Computed values

transition-state theory on r2SCAN+rVV10 predicts that the reaction O-[C3H9Si]* + Mo(MeCp)(CO)2(NO) → O-Mo(CO)2(NO)* + [C3H9Si]MeCp (Mo(MeCp)(CO)2(NO) = dicarbonyl(methylcyclopentadienyl)(nitrosyl)molybdenum) at a full inhibitor layer of (dimethylamino)trimethylsilane (bound by SiMe3(NMe2) + H* → SiC3H9* + C2H7N; 2.8 per nm²), less one molecule per cell, on amorphous SiO2 with 4.1 OH per nm² (1.45 nm² cell, gas at 10 Pa) (remark: not checked against measurements; a higher saddle may lie on the way; an unconfirmed saddle; one patch of a glass that a learned potential made; the slab has a lower form; with estimated vibrations) has a lg(A/s⁻¹) for the forward reaction of the adsorbed reactant, T = 250 °C of 12.8 and a log10 k_fwd (k_fwd in s⁻¹, adsorbed reactant) at 250 °C of -21.5.
transition-state theory on rev-vdW-DF2//r2SCAN+rVV10 gives the reaction Hf(NMe2)4 → Hf(NMe2)3* + NMe2* (Hf(NMe2)4 = tetrakis(dimethylamido)hafnium) at a full inhibitor layer of imidazole (bound by imidazole → C3H3N2* + ½ H2; 6.1 per nm²), less one molecule per cell, on W (110), bare (1.48 nm² cell, gas at 10 Pa) (remark: not checked against measurements; the inhibitors move aside, over an unknown barrier; with estimated vibrations) a log10 k_fwd (k_fwd in s⁻¹, adsorbed reactant) at 250 °C of -18.9.